[HSE06 on r2SCAN+rVV10 geometries] monoclinic (P21/c) HfO2 with Sc on 6.25% of the cation sites and W on 3.12% of the cation sites, stress-free, one quasi-random Hf29Sc2WO64 cell (remark: not checked against measurements): energy relative to the polar orthorhombic Pca2_1 phase = -67.6 meV per formula unit
[HSE06 on r2SCAN+rVV10 geometries] antipolar o-HfO2 (Pbca) doped with 3.12 cat.% Y and with H on 1.56% of the anion sites, cell and ions relaxed to zero stress, single Hf31YO63H SQS cell (remark: not checked against measurements): energy relative to the polar orthorhombic Pca2_1 phase = -11.0 meV per formula unit